DFT results

rev-vdW-DF2 with HSE06 band edges gives Ta on Zn's site in MgZnSe2 (P-4m2) (an ordered alloy, with the pure elements as reservoirs) (remark: not checked against measurements) a formation energy with Fermi level in mid gap of 2.63 eV and a most stable charge with Fermi level in mid gap of 2 e.

TASK on r²SCAN geometries predicts that Ti-doped Ge (Fd-3m, 3.12 at.% substitutional Ti, 1.4×10²¹ cm⁻³) (periodic array of neutral dopants, at the undoped r2SCAN lattice, no spin-orbit coupling, conduction band edge taken at L) (remark: not checked against measurements) has a shift of the valence band edge on doping (aligned at the host's cores) of -0.298 eV, a spectral weight kept by the valence band edge of 79 %, a share of the valence band edge on Ti of 16 %, a shift of the conduction band edge on doping (aligned at the host's cores) of 0.113 eV, a spectral weight kept by the conduction band edge of 75 % and a share of the conduction band edge on Ti of 2.5 %.

rev-vdW-DF2//r²SCAN+rVV10 predicts that ZrCl4 adsorbed on α-cristobalite SiO2(101) with 4.9 Si-H per nm² (coverage 0.61 per nm², intact) (remark: not checked against measurements) has an adsorption energy (negative if bound) of -0.27 eV.

rev-vdW-DF2 gives the reaction Rh(acac)(cod)* → Rh(cod)* + acac* on Rh(111) precovered with 10.2 Si per nm² (1.57 nm² cell, acac: acetylacetonate, cod: 1,5-cyclooctadiene) (remark: this method missed its lab check on clean surfaces' barriers; a bond is so stretched that an adsorbate may be little more than its pieces; an adsorbed state may be short-lived; only an estimate, as no saddle converged) an activation barrier from the adsorbed reactant of 0.30 eV.

rev-vdW-DF2 gives the reaction W(C6H6)* + O* → W(cyclo[CCHCHCHCHCH])* + OH* on W(110) (remark: this method puts whole depositions too far uphill; an adsorbate's ring lies on the surface, and has nearly left its metal) a reaction energy (each species adsorbed separately) of 0.74 eV.

PBEsol on HSE06 geometries predicts that a nearest-neighbor Ti_Al–Zr_Al pair in aluminum nitride (AlN) (charge +1, spin 1/2, about Cs symmetry, nucleus: Al with 4 N at 1.88 to 1.93 Å, 3.0 Å from the atom with the most spin) has a quadrupole coupling eQVzz/h of ²⁷Al of 4.45 MHz and a net spin on the atom (in its Voronoi cell) of 0.010 electrons.

HISS predicts that Ga-on-Hf substitutional defect near the amorphous HfO₂/amorphous In₃GaZn₂O₈ heterointerface (2.0 Å into the amorphous HfO2 from interface 2, at a site bonded to 7 O) (remark: one site in one model; involves a charge at which the stack's own anions bond to each other; the same calculation in HSE06 missed its lab check) has a transition level above valence band of amorphous In3GaZn2O8 (+1/-1) of 1.85 eV.

HISS gives V_O near the a-HfO₂/1L-MoS₂ interface (1.6 Å into the amorphous HfO2 from interface 2, at a site bonded to 3 Hf) (remark: one site in one model; shallow levels aren't counted; the defect moves or rebonds away from this site; a lower structure may be missing) a stable charge across the gap of monolayer MoS2 of 2 e.

RPBE//rev-vdW-DF2 predicts that the decomposition of surface-bound CH₃CH₂CHC to surface-bound CH₃CHCHC and hydrogen adatom on Pt(111) has an activation barrier from the adsorbed reactant of 0.85 eV.

r2SCAN predicts that Zr on Al's site near the interface of amorphous ZrO2 on amorphous Al2O3 (0.8 Å into the amorphous Al2O3 from interface 1, at a site bonded to 5 O, Fermi level at the VBM of amorphous ZrO2, against hcp Zr and fcc Al) (remark: one site in one model; includes a wider rearrangement of the stack; not converged with the cell's size; not checked against measurements) has a formation energy (charge +1) of -2.90 eV, a formation energy (charge 0) of 0.62 eV and a formation energy (charge -1) of 4.20 eV.

r2SCAN predicts that Sn (I41/amd) (white-tin-type structure, in shear on (010) along [001], other stresses relaxed) has a distance between the Sn-Sn neighbours that the load stretches most (at 0% shear strain) of 3.050 Å, a distance between the Sn-Sn neighbours that the load stretches most (at 1.4% shear strain) of 3.056 Å, a distance between the Sn-Sn neighbours that the load stretches most (at 3.5% shear strain) of 3.064 Å, a distance between the Sn-Sn neighbours that the load stretches most (at 5.2% shear strain) of 3.075 Å, a distance between the Sn-Sn neighbours that the load stretches most (at 6.1% shear strain) of 3.083 Å and a distance between the Sn-Sn neighbours that the load stretches most (at 7% shear strain) of 3.093 Å.

ωB97M-V/SMD//B3LYP-D4 predicts that H₃O⁺-mediated Si–Ge bond hydrolysis in SiH(GeH₃)(OH)–GeH₃ (SiGe cluster model) in aqueous solution (3 further explicit waters, etchant at 1 mol/L, direct path with no adduct) (remark: this method missed its lab check; probably too high, as the hydronium must stay beside the bond; ωB97M-V's barriers for Ge and SiGe are far above those from measured etch rates) has a Gibbs energy barrier at 25 °C (largest rise from the reactants or any minimum reached first) of 133.9 kJ/mol, a log10 of the Eyring rate per bond in s⁻¹ (25 °C, 1 mol/L of etchant) of -10.7 and a log10 of the second-order Eyring rate constant per bond in L mol⁻¹ s⁻¹ (25 °C, dilute limit) of -10.7.